Relaxed structures from a DFT study of HNMe2 adsorbed on hydroxylated monoclinic ZrO2(-111), with 2.3 terminal OH, 2.3 bridging OH and 2.3 H2O per nm²

They can include metastable forms and reference structures, such as a clean host or a free molecule. Learned potentials proposed many of the starting structures, and made any amorphous part.

A slab (C2H31NO84Zr36), relaxed in r2SCAN+rVV10 with the first 54 atoms held:
154
Lattice="11.9703 0 0 -4.9808 11.1149 0 0 0 32" pbc="T T F"
H 5.86 0.413 5.001
H 0.212 4.119 5
H 6.529 7.819 5
H 2.756 1.686 5.136
H 9.077 5.382 5.142
H 3.428 9.094 5.138
O 3.111 2.58 5.241
H 2.304 3.185 5.204
O -2.541 6.278 5.242
H 8.622 6.88 5.203
O 3.781 9.988 5.242
H 2.974 10.592 5.203
O 6.649 0.411 5.551
O 0.999 4.117 5.552
O 7.317 7.815 5.551
H 7.423 2.475 5.791
H 1.771 6.178 5.792
H -3.879 9.885 5.791
O 7.936 3.178 6.227
O 2.284 6.881 6.227
O -3.366 10.587 6.227
O 10.723 0.509 6.805
O 5.073 4.215 6.805
O -0.578 7.92 6.805
O 4.259 0.51 6.94
O -1.391 4.214 6.941
O 4.928 7.92 6.941
Zr 9.599 2.321 7.351
Zr 3.822 2.596 7.441
Zr 3.949 6.026 7.35
Zr -1.828 6.301 7.441
Zr -1.702 9.731 7.35
Zr 4.492 10.006 7.441
O 8.315 0.715 7.514
O 2.665 4.42 7.515
O -2.986 8.125 7.513
Zr 6.312 0.16 7.612
O 1.773 2 7.566
Zr 0.662 3.865 7.612
O 8.094 5.705 7.568
Zr 6.982 7.569 7.612
O 2.442 9.41 7.565
Zr 0.514 0.441 7.912
Zr 6.833 4.146 7.912
Zr 1.183 7.851 7.912
O 5.869 2.146 8.228
O 0.219 5.851 8.228
O 6.539 9.556 8.228
O -0.573 2.288 8.497
O 5.747 5.994 8.497
O 0.096 9.698 8.497
O 8.567 3.174 8.825
O 2.917 6.88 8.825
O -2.733 10.584 8.825
O 3.768 2.887 9.494
O -1.878 6.594 9.493
O 4.438 10.291 9.491
O 6.672 0.196 9.877
O 1.024 3.902 9.88
O 7.34 7.61 9.885
O 0.222 0.332 10.046
O 0.891 7.74 10.047
O 6.539 4.042 10.051
Zr 5.517 2.044 10.399
Zr -0.132 5.747 10.399
Zr 6.188 9.448 10.396
O 4.25 0.457 10.666
Zr -0.257 2.342 10.658
O -1.398 4.163 10.667
Zr 6.057 6.053 10.699
O 4.92 7.866 10.678
Zr 0.411 9.75 10.654
O 9.733 1.735 10.823
Zr 8.586 3.559 10.84
O 4.08 5.436 10.833
O -1.569 9.145 10.826
Zr -2.712 10.965 10.844
Zr 2.945 7.254 10.852
Zr 8.469 0.153 11.064
Zr 2.82 3.849 11.076
Zr -2.831 7.559 11.072
O 1.787 1.853 11.449
O 8.111 5.567 11.441
O 2.457 9.26 11.444
O 7.306 2.002 11.603
O 1.663 5.702 11.618
O -3.994 9.408 11.618
O 4.573 3.01 11.984
O -1.071 6.72 11.98
O 5.252 10.43 11.973
O -0.261 2.667 12.689
O 6.044 6.357 12.734
O 0.402 10.075 12.687
O 8.906 3.593 12.993
O 3.268 7.303 13.037
O -2.396 11.008 13.001
O 8.11 0.052 13.201
O 2.46 3.733 13.23
O -3.176 7.451 13.225
Zr 1.498 1.744 13.592
Zr 7.809 5.448 13.575
Zr 2.16 9.156 13.572
O 5.656 1.448 13.926
Zr 7.664 2.012 13.852
O 0.011 5.165 13.924
Zr 2.024 5.713 13.86
Zr -3.637 9.419 13.859
O 0.254 0.176 13.968
Zr 4.513 3.287 14.029
O 6.574 3.868 13.988
Zr -1.136 6.991 14.022
O 0.923 7.584 13.977
O 6.323 8.869 13.972
Zr 5.186 10.72 14.001
Zr -1.277 3.574 14.153
Zr -0.61 10.976 14.159
Zr 5.027 7.292 14.291
O 9.708 1.673 14.565
O 4.06 5.338 14.573
O -1.597 9.081 14.569
O 3.922 9.158 14.636
O 3.259 1.676 14.693
O -2.376 5.384 14.678
O 6.853 6.444 15.229
O 0.4 2.739 15.265
O 1.078 10.145 15.266
H 7.362 7.173 15.629
H 1.583 10.891 15.649
H 0.908 3.471 15.668
O 7.3 1.616 15.909
O 1.641 5.353 15.917
O -3.999 9.107 15.94
H 6.722 10.103 16.247
H 5.998 2.555 16.265
O 5.214 3.19 16.259
H 0.34 6.355 16.288
O -0.441 6.983 16.258
H -0.053 7.867 16.328
O 5.879 10.661 16.258
H 11.164 0.455 16.391
H 8.096 1.621 16.448
H 5.617 4.061 16.364
H 2.442 5.28 16.443
H -3.195 9.125 16.469
N 4.742 7.532 16.769
H 3.344 9.105 16.82
H 5.474 8.228 16.911
H 2.649 7.486 16.989
H 6.061 5.982 17.295
C 3.487 8.129 17.269
H 4.338 5.577 17.417
C 5.083 6.356 17.587
H 3.507 8.219 18.36
H 5.086 6.601 18.654

A slab (C2H31NO84Zr36), relaxed in r2SCAN+rVV10 with the first 54 atoms held:
154
Lattice="11.9703 0 0 -4.9808 11.1149 0 0 0 32" pbc="T T F"
H 5.86 0.413 5.001
H 0.212 4.119 5
H 6.529 7.819 5
H 2.756 1.686 5.136
H 9.077 5.382 5.142
H 3.428 9.094 5.138
O 3.111 2.58 5.241
H 2.304 3.185 5.204
O -2.541 6.278 5.242
H 8.622 6.88 5.203
O 3.781 9.988 5.242
H 2.974 10.592 5.203
O 6.649 0.411 5.551
O 0.999 4.117 5.552
O 7.317 7.815 5.551
H 7.423 2.475 5.791
H 1.771 6.178 5.792
H -3.879 9.885 5.791
O 7.936 3.178 6.227
O 2.284 6.881 6.227
O -3.366 10.587 6.227
O 10.723 0.509 6.805
O 5.073 4.215 6.805
O -0.578 7.92 6.805
O 4.259 0.51 6.94
O -1.391 4.214 6.941
O 4.928 7.92 6.941
Zr 9.599 2.321 7.351
Zr 3.822 2.596 7.441
Zr 3.949 6.026 7.35
Zr -1.828 6.301 7.441
Zr -1.702 9.731 7.35
Zr 4.492 10.006 7.441
O 8.315 0.715 7.514
O 2.665 4.42 7.515
O -2.986 8.125 7.513
Zr 6.312 0.16 7.612
O 1.773 2 7.566
Zr 0.662 3.865 7.612
O 8.094 5.705 7.568
Zr 6.982 7.569 7.612
O 2.442 9.41 7.565
Zr 0.514 0.441 7.912
Zr 6.833 4.146 7.912
Zr 1.183 7.851 7.912
O 5.869 2.146 8.228
O 0.219 5.851 8.228
O 6.539 9.556 8.228
O -0.573 2.288 8.497
O 5.747 5.994 8.497
O 0.096 9.698 8.497
O 8.567 3.174 8.825
O 2.917 6.88 8.825
O -2.733 10.584 8.825
O 3.769 2.891 9.492
O -1.877 6.601 9.494
O 4.441 10.296 9.491
O 6.673 0.193 9.875
O 1.025 3.906 9.88
O 7.342 7.611 9.883
O 0.221 0.332 10.047
O 0.891 7.742 10.048
O 6.538 4.043 10.051
Zr 5.517 2.043 10.398
Zr -0.134 5.75 10.399
Zr 6.191 9.448 10.395
O 4.25 0.456 10.662
Zr -0.256 2.343 10.656
O -1.4 4.165 10.657
Zr 6.058 6.057 10.698
O 4.92 7.864 10.661
Zr 0.411 9.751 10.655
O 9.737 1.731 10.832
Zr 8.587 3.557 10.837
O 4.086 5.438 10.848
O -1.569 9.148 10.832
Zr -2.713 10.965 10.846
Zr 2.948 7.259 10.852
Zr 8.469 0.149 11.063
Zr 2.821 3.849 11.072
Zr -2.833 7.564 11.076
O 1.79 1.855 11.445
O 8.113 5.568 11.433
O 2.456 9.261 11.444
O 7.308 1.999 11.596
O 1.665 5.708 11.619
O -3.995 9.408 11.618
O 4.566 2.996 11.981
O -1.075 6.726 11.98
O 5.24 10.398 11.98
O -0.252 2.689 12.68
O 6.065 6.401 12.737
O 0.41 10.086 12.69
O 8.915 3.597 12.988
O 3.281 7.319 13.04
O -2.388 11.013 13.007
O 8.109 0.057 13.203
O 2.467 3.738 13.224
O -3.182 7.454 13.24
Zr 1.498 1.752 13.588
Zr 7.82 5.439 13.561
Zr 2.167 9.16 13.576
Zr 7.664 2.017 13.848
O 0.238 0.19 13.897
O 5.659 1.455 13.948
O 6.562 3.866 13.904
O 0.006 5.17 13.903
Zr 2.024 5.717 13.85
Zr -3.624 9.432 13.873
Zr 4.51 3.294 14.024
Zr -1.134 6.994 14.022
O 0.933 7.584 13.995
Zr 5.188 10.732 14.003
Zr -1.27 3.581 14.149
O 6.346 8.871 14.058
Zr -0.604 10.982 14.163
Zr 5.044 7.292 14.305
O 9.713 1.673 14.553
O 4.051 5.36 14.58
O -1.573 9.072 14.556
O 3.262 1.686 14.697
O -2.381 5.385 14.683
O 3.91 9.172 14.662
O 0.397 2.738 15.257
O 6.796 6.302 15.252
O 1.079 10.145 15.276
H 0.905 3.484 15.646
H 1.59 10.875 15.673
H 7.328 6.909 15.78
O 7.319 1.72 15.916
O 1.608 5.252 15.885
O -3.89 9.411 15.965
O 5.257 3.341 16.236
H 5.661 4.222 16.244
O 5.893 10.75 16.25
H 6.039 2.707 16.269
H 0.332 6.294 16.275
O -0.436 6.938 16.26
H -0.032 7.813 16.349
H 6.789 10.265 16.256
H 11.09 0.571 16.367
H 8.122 1.725 16.445
H 2.408 5.182 16.413
H -3.072 9.456 16.468
H 2.754 7.658 16.575
H 4.83 8.83 16.604
N 4.85 7.823 16.754
C 3.54 7.451 17.301
H 6.833 8.004 17.421
H 3.546 6.385 17.533
C 5.903 7.533 17.737
H 6.046 6.455 17.817
H 3.318 7.998 18.224
H 5.635 7.925 18.725

A slab (C2H31NO84Zr36), relaxed in r2SCAN+rVV10 with the first 54 atoms held:
154
Lattice="11.9703 0 0 -4.9808 11.1149 0 0 0 32" pbc="T T F"
H 5.86 0.413 5.001
H 0.212 4.119 5
H 6.529 7.819 5
H 2.756 1.686 5.136
H 9.077 5.382 5.142
H 3.428 9.094 5.138
O 3.111 2.58 5.241
H 2.304 3.185 5.204
O -2.541 6.278 5.242
H 8.622 6.88 5.203
O 3.781 9.988 5.242
H 2.974 10.592 5.203
O 6.649 0.411 5.551
O 0.999 4.117 5.552
O 7.317 7.815 5.551
H 7.423 2.475 5.791
H 1.771 6.178 5.792
H -3.879 9.885 5.791
O 7.936 3.178 6.227
O 2.284 6.881 6.227
O -3.366 10.587 6.227
O 10.723 0.509 6.805
O 5.073 4.215 6.805
O -0.578 7.92 6.805
O 4.259 0.51 6.94
O -1.391 4.214 6.941
O 4.928 7.92 6.941
Zr 9.599 2.321 7.351
Zr 3.822 2.596 7.441
Zr 3.949 6.026 7.35
Zr -1.828 6.301 7.441
Zr -1.702 9.731 7.35
Zr 4.492 10.006 7.441
O 8.315 0.715 7.514
O 2.665 4.42 7.515
O -2.986 8.125 7.513
Zr 6.312 0.16 7.612
O 1.773 2 7.566
Zr 0.662 3.865 7.612
O 8.094 5.705 7.568
Zr 6.982 7.569 7.612
O 2.442 9.41 7.565
Zr 0.514 0.441 7.912
Zr 6.833 4.146 7.912
Zr 1.183 7.851 7.912
O 5.869 2.146 8.228
O 0.219 5.851 8.228
O 6.539 9.556 8.228
O -0.573 2.288 8.497
O 5.747 5.994 8.497
O 0.096 9.698 8.497
O 8.567 3.174 8.825
O 2.917 6.88 8.825
O -2.733 10.584 8.825
O 3.769 2.89 9.492
O -1.877 6.6 9.494
O 4.44 10.294 9.491
O 6.672 0.193 9.875
O 1.024 3.906 9.88
O 7.341 7.611 9.884
O 0.22 0.331 10.046
O 0.891 7.741 10.047
O 6.538 4.043 10.051
Zr 5.517 2.043 10.398
Zr -0.134 5.75 10.399
Zr 6.191 9.448 10.395
O 4.25 0.455 10.663
Zr -0.256 2.342 10.656
O -1.4 4.164 10.66
Zr 6.058 6.056 10.698
O 4.92 7.864 10.663
Zr 0.41 9.75 10.655
O 9.736 1.731 10.83
Zr 8.587 3.556 10.837
O 4.084 5.437 10.846
O -1.569 9.147 10.83
Zr -2.713 10.965 10.846
Zr 2.948 7.258 10.852
Zr 8.468 0.15 11.063
Zr 2.82 3.848 11.072
Zr -2.833 7.563 11.075
O 1.789 1.854 11.445
O 8.113 5.567 11.434
O 2.455 9.261 11.444
O 7.308 1.999 11.596
O 1.664 5.707 11.619
O -3.995 9.407 11.618
O 4.566 2.998 11.981
O -1.075 6.727 11.98
O 5.242 10.403 11.979
O -0.255 2.682 12.681
O 6.061 6.394 12.736
O 0.408 10.083 12.69
O 8.912 3.595 12.989
O 3.278 7.317 13.039
O -2.389 11.01 13.007
O 8.108 0.056 13.202
O 2.466 3.736 13.224
O -3.182 7.452 13.238
Zr 1.497 1.75 13.589
Zr 7.818 5.439 13.562
Zr 2.165 9.159 13.575
Zr 7.663 2.015 13.849
Zr 2.022 5.715 13.85
O 0.24 0.186 13.91
O 5.657 1.453 13.946
O 6.562 3.865 13.911
O 0.004 5.168 13.899
Zr -3.627 9.428 13.871
Zr 4.509 3.293 14.024
Zr -1.136 6.992 14.022
O 0.932 7.582 13.997
O 6.341 8.869 14.044
Zr 5.187 10.729 14.003
Zr -1.272 3.578 14.149
Zr -0.606 10.98 14.162
Zr 5.041 7.291 14.304
O 9.712 1.671 14.555
O 4.049 5.358 14.58
O -1.577 9.072 14.559
O 3.26 1.684 14.697
O -2.381 5.384 14.682
O 3.909 9.172 14.66
O 6.8 6.315 15.249
O 0.396 2.738 15.257
O 1.078 10.145 15.275
H 0.904 3.485 15.644
H 1.589 10.875 15.672
H 7.33 6.939 15.761
O 7.316 1.714 15.916
O 1.606 5.244 15.883
O -3.908 9.354 15.963
O 5.252 3.332 16.238
H 6.034 2.699 16.27
H 5.653 4.213 16.251
H 0.329 6.285 16.274
O -0.438 6.931 16.26
H 6.782 10.23 16.255
O 5.894 10.728 16.251
H 11.104 0.545 16.375
H 8.118 1.719 16.446
H 2.408 5.172 16.408
H -0.032 7.804 16.351
H 2.732 7.707 16.549
H -3.092 9.4 16.468
H 4.845 8.822 16.609
N 4.831 7.814 16.753
C 3.504 7.483 17.285
H 3.477 6.42 17.526
H 6.808 7.936 17.452
C 5.862 7.486 17.747
H 5.979 6.404 17.812
H 3.286 8.044 18.201
H 5.588 7.87 18.736

A slab (C2H31NO84Zr36), relaxed in r2SCAN+rVV10 with the first 54 atoms held:
154
Lattice="11.9703 0 0 -4.9808 11.1149 0 0 0 32" pbc="T T F"
H 5.86 0.413 5.001
H 0.212 4.119 5
H 6.529 7.819 5
H 2.756 1.686 5.136
H 9.077 5.382 5.142
H 3.428 9.094 5.138
O 3.111 2.58 5.241
H 2.304 3.185 5.204
O -2.541 6.278 5.242
H 8.622 6.88 5.203
O 3.781 9.988 5.242
H 2.974 10.592 5.203
O 6.649 0.411 5.551
O 0.999 4.117 5.552
O 7.317 7.815 5.551
H 7.423 2.475 5.791
H 1.771 6.178 5.792
H -3.879 9.885 5.791
O 7.936 3.178 6.227
O 2.284 6.881 6.227
O -3.366 10.587 6.227
O 10.723 0.509 6.805
O 5.073 4.215 6.805
O -0.578 7.92 6.805
O 4.259 0.51 6.94
O -1.391 4.214 6.941
O 4.928 7.92 6.941
Zr 9.599 2.321 7.351
Zr 3.822 2.596 7.441
Zr 3.949 6.026 7.35
Zr -1.828 6.301 7.441
Zr -1.702 9.731 7.35
Zr 4.492 10.006 7.441
O 8.315 0.715 7.514
O 2.665 4.42 7.515
O -2.986 8.125 7.513
Zr 6.312 0.16 7.612
O 1.773 2 7.566
Zr 0.662 3.865 7.612
O 8.094 5.705 7.568
Zr 6.982 7.569 7.612
O 2.442 9.41 7.565
Zr 0.514 0.441 7.912
Zr 6.833 4.146 7.912
Zr 1.183 7.851 7.912
O 5.869 2.146 8.228
O 0.219 5.851 8.228
O 6.539 9.556 8.228
O -0.573 2.288 8.497
O 5.747 5.994 8.497
O 0.096 9.698 8.497
O 8.567 3.174 8.825
O 2.917 6.88 8.825
O -2.733 10.584 8.825
O 3.768 2.885 9.492
O -1.878 6.595 9.494
O 4.439 10.291 9.491
O 6.673 0.194 9.876
O 1.023 3.905 9.88
O 7.34 7.61 9.885
O 0.22 0.33 10.045
O 0.892 7.74 10.047
O 6.539 4.042 10.051
Zr 5.518 2.042 10.397
Zr -0.134 5.748 10.399
Zr 6.189 9.449 10.397
O 4.252 0.455 10.669
Zr -0.258 2.341 10.656
O -1.399 4.164 10.666
Zr 6.057 6.054 10.698
O 4.919 7.866 10.674
Zr 0.412 9.749 10.656
O 9.733 1.734 10.825
Zr 8.586 3.559 10.839
O 4.08 5.436 10.835
O -1.568 9.145 10.827
Zr -2.712 10.963 10.844
Zr 2.946 7.256 10.851
Zr 8.47 0.151 11.065
Zr 2.819 3.848 11.071
Zr -2.833 7.561 11.074
O 1.787 1.851 11.444
O 8.111 5.568 11.441
O 2.457 9.259 11.447
O 7.306 2 11.601
O 1.664 5.705 11.622
O -3.993 9.407 11.616
O 4.571 3.007 11.98
O -1.071 6.726 11.98
O 5.247 10.419 11.977
O -0.261 2.67 12.684
O 6.047 6.37 12.733
O 0.405 10.07 12.692
O 8.904 3.597 12.99
O 3.271 7.311 13.041
O -2.389 11.009 13.005
O 8.108 0.052 13.203
O 2.453 3.725 13.219
O -3.181 7.451 13.231
Zr 1.497 1.745 13.588
Zr 7.807 5.447 13.572
Zr 2.165 9.157 13.579
O 0.25 0.178 13.937
O 5.655 1.449 13.928
Zr 7.662 2.013 13.85
O 0.006 5.163 13.907
Zr 2.022 5.704 13.851
Zr -3.628 9.424 13.866
Zr 4.507 3.287 14.021
O 6.569 3.869 13.965
Zr -1.136 6.99 14.022
O 0.933 7.577 14.006
O 6.332 8.869 13.994
Zr 5.185 10.728 14.008
Zr -1.279 3.575 14.147
Zr -0.605 10.976 14.162
Zr 5.03 7.314 14.285
O 9.706 1.675 14.553
O 4.045 5.327 14.553
O -1.582 9.073 14.563
O 3.261 1.681 14.7
O -2.381 5.385 14.677
O 3.927 9.168 14.653
O 0.39 2.731 15.259
O 6.812 6.401 15.251
O 1.082 10.151 15.271
H 0.895 3.475 15.65
H 7.329 7.115 15.661
H 1.59 10.893 15.656
O 7.303 1.639 15.909
O 1.607 5.259 15.902
O -3.958 9.193 15.94
H 5.738 4.134 16.24
O 5.902 10.743 16.245
H 11.212 0.535 16.325
H 6.006 2.614 16.279
O 5.261 3.291 16.255
H 0.312 6.286 16.287
O -0.457 6.929 16.266
H 6.73 10.167 16.254
H 8.101 1.634 16.446
H 2.434 7.624 16.38
H -0.058 7.804 16.365
H 2.376 5.146 16.467
H -3.151 9.207 16.463
H 4.347 6.211 16.708
N 4.486 7.22 16.708
C 3.22 7.868 17.093
H 3.366 8.946 17.085
H 6.408 6.95 17.534
H 5.766 8.601 17.631
C 5.516 7.544 17.71
H 2.901 7.546 18.092
H 5.149 7.346 18.723

A slab (C2H31NO84Zr36), relaxed in r2SCAN+rVV10 with the first 54 atoms held:
154
Lattice="11.9703 0 0 -4.9808 11.1149 0 0 0 32" pbc="T T F"
H 5.86 0.413 5.001
H 0.212 4.119 5
H 6.529 7.819 5
H 2.756 1.686 5.136
H 9.077 5.382 5.142
H 3.428 9.094 5.138
O 3.111 2.58 5.241
H 2.304 3.185 5.204
O -2.541 6.278 5.242
H 8.622 6.88 5.203
O 3.781 9.988 5.242
H 2.974 10.592 5.203
O 6.649 0.411 5.551
O 0.999 4.117 5.552
O 7.317 7.815 5.551
H 7.423 2.475 5.791
H 1.771 6.178 5.792
H -3.879 9.885 5.791
O 7.936 3.178 6.227
O 2.284 6.881 6.227
O -3.366 10.587 6.227
O 10.723 0.509 6.805
O 5.073 4.215 6.805
O -0.578 7.92 6.805
O 4.259 0.51 6.94
O -1.391 4.214 6.941
O 4.928 7.92 6.941
Zr 9.599 2.321 7.351
Zr 3.822 2.596 7.441
Zr 3.949 6.026 7.35
Zr -1.828 6.301 7.441
Zr -1.702 9.731 7.35
Zr 4.492 10.006 7.441
O 8.315 0.715 7.514
O 2.665 4.42 7.515
O -2.986 8.125 7.513
Zr 6.312 0.16 7.612
O 1.773 2 7.566
Zr 0.662 3.865 7.612
O 8.094 5.705 7.568
Zr 6.982 7.569 7.612
O 2.442 9.41 7.565
Zr 0.514 0.441 7.912
Zr 6.833 4.146 7.912
Zr 1.183 7.851 7.912
O 5.869 2.146 8.228
O 0.219 5.851 8.228
O 6.539 9.556 8.228
O -0.573 2.288 8.497
O 5.747 5.994 8.497
O 0.096 9.698 8.497
O 8.567 3.174 8.825
O 2.917 6.88 8.825
O -2.733 10.584 8.825
O 3.776 2.913 9.494
O -1.866 6.625 9.495
O 4.448 10.321 9.488
O 6.676 0.205 9.874
O 1.032 3.914 9.875
O 7.35 7.608 9.878
O 0.221 0.338 10.049
O 6.542 4.043 10.049
O 0.889 7.743 10.052
Zr 5.516 2.046 10.397
Zr -0.13 5.747 10.401
Zr 6.189 9.452 10.397
O 4.241 0.461 10.625
O -1.408 4.161 10.594
O 4.915 7.866 10.629
Zr -0.253 2.354 10.653
Zr 6.064 6.054 10.659
Zr 0.414 9.759 10.659
Zr 8.595 3.565 10.845
Zr 2.938 7.266 10.844
Zr -2.714 10.978 10.848
O 9.751 1.738 10.88
O 4.09 5.445 10.862
O -1.552 9.142 10.882
Zr 8.47 0.152 11.071
Zr 2.817 3.858 11.086
Zr -2.827 7.555 11.08
O 1.783 1.874 11.441
O 8.111 5.571 11.441
O 2.461 9.277 11.433
O 7.312 2.006 11.609
O 1.66 5.707 11.627
O -3.986 9.406 11.602
O 4.558 2.986 11.99
O -1.109 6.622 12.01
O 5.212 10.367 11.981
O -0.202 2.845 12.667
O 6.103 6.456 12.685
O 0.454 10.193 12.671
O 8.937 3.639 12.997
O 3.289 7.342 13
O -2.372 11.05 12.997
O 8.116 0.056 13.233
O 2.475 3.778 13.262
O -3.175 7.472 13.251
Zr 1.493 1.783 13.601
Zr 7.852 5.47 13.583
Zr 2.181 9.185 13.572
O 0.884 7.639 13.747
O 0.224 0.195 13.763
Zr -3.617 9.464 13.848
Zr 7.685 2.05 13.851
O 6.576 3.917 13.897
Zr 2.05 5.777 13.873
O 5.677 1.495 13.996
Zr 4.525 3.319 14.029
Zr -1.113 7.036 14.044
O 6.358 8.897 14.028
Zr 5.187 10.73 14.018
Zr -0.596 11.022 14.146
Zr -1.234 3.588 14.183
O 0.098 5.213 14.209
Zr 5.069 7.306 14.158
O 9.713 1.697 14.502
O 4.104 5.388 14.529
O -1.562 9.114 14.518
O 3.258 1.711 14.71
O -2.368 5.407 14.702
O 3.938 9.118 14.698
O 0.321 2.562 15.234
O 6.724 6.41 15.288
O 1.054 10.114 15.274
H 7.247 7.088 15.743
H 1.579 10.8 15.721
O 7.365 1.833 15.927
O -3.89 9.421 15.929
O 1.95 6.215 15.954
H 11.324 0.743 16.099
H 0.804 3.038 16.066
O 5.263 3.362 16.239
H 0.566 6.902 16.245
O -0.362 7.311 16.214
H -0.2 8.267 16.215
H 6.788 10.36 16.25
O 5.98 10.957 16.179
H 6.078 2.763 16.265
H 5.615 4.262 16.299
H 2.766 6.446 16.404
H 8.164 1.819 16.461
H -3.084 9.41 16.452
H 1.768 4.551 16.946
N 1.3 3.706 17.281
H -0.482 4.796 17.405
H 3.094 2.648 17.451
C 2.199 2.845 18.041
C 0.099 4.099 18.012
H 1.698 1.895 18.245
H -0.508 3.212 18.215
H 2.491 3.29 19
H 0.329 4.584 18.968
